Q: What does r2SCAN give for PrRuSi [No. 129]?
A: The mass density is 7.11 g cm⁻³, the energy relative to the most stable decomposition products is -35 meV per atom and the total density of states (TDOS) at EF is 0.65 per eV per atom.

Q: What does band alignment in G0W0 (on r2SCAN's bands) give for a (110)-oriented surface of NaGeSiN3 [No. 9]?
A: The IP (G0W0, most stable surface) is 6.04 eV and the EA (G0W0, most stable surface) is 0.52 eV.

Task: estimate the r2SCAN result for copper zinc silicon selenide [No. 111].
Answer: bulk modulus B0 72 GPa

Q: What does r2SCAN give for the (112) surface of Ac3Cu4Si4 [Immm]?
A: The surface energy γ is 1.08 J m-2.

Q: What does r2SCAN give for Ac2C2N [No. 12]?
A: The theoretical band gap Eg is 0.00 eV.

Task: estimate the r2SCAN+rVV10 result for Na3AlTe3 [Pnma].
Answer: ε_static (point-charge screening) 9.9

Q: What does r2SCAN+rVV10 give for Ti2PTe2 [P63/mmc]?
A: The heat of formation is -0.98 eV per atom.

Task: estimate the r2SCAN result for Ni5Pt4 [No. 12].
Answer: mass density 15.18 g cm⁻³, cohesive energy Ec 5.20 eV per atom and total density of states (TDOS) at EF 0.714 per eV per atom

Q: What does r2SCAN give for TaMnIr2 [No. 123]?
A: The heat of formation is -0.54 eV per atom.

Q: What does r2SCAN+rVV10 give for Sr2Mg2CuAs3 [P63/mmc]?
A: The mass density is 4.50 g cm⁻³, the energy relative to the most stable decomposition products is 8 meV per atom and the cohesive energy Ec is 3.68 eV per atom.

Task: estimate the the study of doping limits (r2SCAN+rVV10, against HSE06's band edges) result for KCaSb [No. 129].
Answer: p-type Fermi-level pinning energy above the valence-band maximum 0.69 eV and upper limit of the Fermi level under n-type doping, measured down from the CBM -0.25 eV

Q: What does r2SCAN+rVV10 give for the (100) surface of CdIn2GeP4 [Pmn21]?
A: The surface energy γ is 0.77 J m-2.